{"formula": "reaction Ru(EtCp)2* → Ru(cyclo[C(CH2CH3)CCHCHCH])(EtCp)* + H* on Ru(10-15) precovered with 1.2 (EtCp) per nm²", "case": "surface cell area 1.69 nm²", "xc": "harmonic transition-state theory on RPBE//rev-vdW-DF2", "remark": "may be too fast, as any rise to the separated fragments isn't counted", "common logarithm of the reaction probability per surface collision from the gas phase at 300 °C, layer blocking not included": -13.4}
{"formula": "Sn diffusion in bulk Ir", "xc": "DFT-r2SCAN", "remark": "this method missed its lab check", "activation energy of diffusion, E_a, with any defect formation energy included [eV]": 3.88}
{"formula": "cuprite Cu₂O", "case": "N-for-O substitution next to the H interstitial, charge 0, Cs symmetry, local vibrational mode: the highest of 5, mainly a stretch of N-H", "xc": "PBEsol at r²SCAN's lattice", "remark": "the structure may be metastable in r2SCAN", "ν_harm [cm-1]": 2821}
{"formula": "the reaction AlH(CH3)* → Al(CH3)* + H* on Al-terminated D023-ZrAl3(110)", "xc": "r²SCAN+rVV10//rev-vdW-DF2", "remark": "the same calculation in rev-vdW-DF2 missed its lab check", "transition-state energy relative to the adsorbed reactant [eV]": 0.29}
{"formula": "initial complex formed between RuF₅ and H₂O₂ in the gas phase before protolytic cleavage to Ru(OOH)F₄ and HF", "case": "spin quartet", "xc": "ωB97M-V//ωB97X-D3(BJ)", "remark": "not checked against measurements", "relative enthalpy at 298 K (vs. separated reactants) [kJ/mol]": -76.1}
{"formula": "one N₂ molecule on free-standing monolayer h-BN with a pyrene-shaped 16-atom pore (four fused rings) whose 10 edge atoms are each terminated by one H", "case": "faces of the relaxed defect differ, and one is labelled the upper face", "xc": "rev-vdW-DF2 on r²SCAN+rVV10 geometries", "remark": "r2SCAN+rVV10 missed its lab check on the few such cases measured", "physisorption energy on the upper side, negative if bound [eV]": -0.135}
{"formula": "an N vacancy near the interface of pseudomorphic Al0.25Ga0.75N on GaN(0001)", "case": "4.2 Å into the GaN from interface 1, the Ga face, (0001), of GaN against Al0.25Ga0.75N, total charge +2, reaction: H in the N vacancy → the vacancy + H on a nearby anion", "xc": "DFT-r2SCAN", "remark": "one path at one site in one model; the products have a lower arrangement; only H's modes are counted; not checked against measurements", "ZPE correction to the forward barrier (H) [eV]": 0.010, "zero-point energy correction to the forward activation energy, with deuterium [eV]": 0.007, "ZPVE correction to the reverse reaction barrier with H [eV]": -0.157, "ΔZPE of the reverse barrier with deuterium [eV]": -0.111, "ZPE correction to the reaction energy (H) [eV]": 0.166, "zero-point vibrational energy (ZPVE) correction to the energy of reaction, deuterium case [eV]": 0.118}
{"formula": "reaction 3 MoO2Br2(g) + 8 HCOOH(g) → Mo(s) + 2 MoOBr3(g) + 8 CO2(g) + 4 H2(g) + 4 H2O(g)", "xc": "r²SCAN+rVV10//rev-vdW-DF2", "remark": "this method missed its lab check, putting depositions too far uphill", "E_elec(products) − E_elec(reactants) [eV]": 0.43, "reaction free energy at 200 °C with each gas at 1 bar [eV]": -4.44, "reaction free energy at 300 °C with each gas at 1 bar [eV]": -5.29, "reaction free energy at 400 °C with each gas at 1 bar [eV]": -6.15}